Computed values

Cr3Si-type RhNb3 by optPBE-vdW -> density of states within about 0.2 eV of the Fermi level 0.811 states/eV per atom
cubic AlScSr2O6 (No. 225), on the lattice of Sr2TiAlO6 by rSCAN -> density of states within about 0.2 eV of the Fermi level 0.751 states/eV per atom
Zr2In (I4/mmm) by HSE06 hybrid DFT -> density of states within about 0.2 eV of the Fermi level 0.818 states/eV per atom, mean Fermi velocity 4.224 10⁵ m/s
orthorhombic Al3RhRu3Mo (No. 38) by HSE06 hybrid DFT -> density of states within about 0.2 eV of the Fermi level 0.066 states/eV per atom
orthorhombic PtRu3Zr2Si3 (No. 38) by HSE06 hybrid DFT -> density of states within about 0.2 eV of the Fermi level 0.403 states/eV per atom
tetragonal NiPdGe (No. 129), -1.5% biaxial strain in the (110) plane by DFT (PBEsol) -> density of states within about 0.2 eV of the Fermi level 0.166 states/eV per atom, energy relative to the unstrained cell 6.591 meV/atom, mean in-plane stress, positive in tension -5.425 GPa
tetragonal Al3Au4 (No. 139), +1.8% shear strain between [110] and [001] by HSE06 hybrid DFT -> density of states within about 0.2 eV of the Fermi level 0.102 states/eV per atom, energy relative to the unstrained cell 0.809 meV/atom, shear stress 0.882 GPa
tetragonal AlCu2Mo3 (No. 123) by DFT-LDA -> density of states within about 0.2 eV of the Fermi level 0.561 states/eV per atom